Calculated properties

Au₆YCa₅ (Immm)
functional: DFT-r2SCAN
C44: 25.4 GPa
C55: 22.3 GPa
C66: 25.5 GPa

Al₂CrV₃C₂ (P3m1)
functional: DFT-r2SCAN
C11: 347 GPa
C12: 75.4 GPa
C13: 89.2 GPa
C33: 332 GPa
C44: 143 GPa
C14: 4.6 GPa

Mn2SiO4 (Pnma)
functional: r2SCAN+U
C44: 53.1 GPa
C55: 55.3 GPa
C66: 43.0 GPa

Ru3Ga2Ge (Cmmm)
functional: DFT-r2SCAN
C11: 350 GPa
C12: 171 GPa
C13: 161 GPa
C22: 350 GPa
C23: 160 GPa
C33: 365 GPa